Calculated properties

TlC<sub>4</sub>O<sub>2</sub>F<sub>2</sub> (P-1, No. 2), ε_[010] = +0.75%, uniaxial by r2SCAN meta-GGA => distance from Tl to its farthest first-shell neighbor 3.290 Å, avg. transverse strain ε<sub>T</sub> -0.221 %
KTlAu<sub>2</sub>I<sub>4</sub> (I222, No. 23), -3.6% (010) biaxial strain by HSE06 hybrid DFT => distance from Tl to its farthest first-shell neighbor 4.411 Å, (010) out-of-plane strain 3.379 %
Ti<sub>2</sub>Tl<sub>3</sub> (Fdd2, No. 43) by r2SCAN meta-GGA (remark: doubtful) => distance from Tl to its farthest first-shell neighbor 3.437 Å
TlFeSe<sub>2</sub> (C2/m, No. 12), ε_[010] = -2%, uniaxial by r2SCAN meta-GGA (remark: not the ground state; doubtful) => distance from Tl to its farthest first-shell neighbor 3.426 Å, avg. transverse strain ε<sub>T</sub> 0.655 %